Simulation summary

Within MS2, WTiMo2C4 [Pmm2, No. 25] (remark: doubtful: it includes the strain energy of another functional's geometry) is found to have a formation energy of -0.07 eV/atom. Within LDA, Zr2GeC [R3m, No. 160] is found to have a formation energy of -0.88 eV/atom.